Calculated properties

Q: What does r2SCAN+rVV10 shifted to the HSE06 gap give for Rb2CuAs in #63?
A: The static refractive index n(0) is 2.46, the high-frequency dielectric constant is 6.07, the refractive index at a wavelength of 589 nm is 2.93, the optical birefringence (λ → ∞) is 0.322, the double refraction for 589 nm light is 0.606 and the E_onset (direct absorption, α = 1/μm) is 2.30 eV.

Task: estimate the r2SCAN result for HfFePd6 in #123.
Answer: cell volume per atom 15.1 Å³ per atom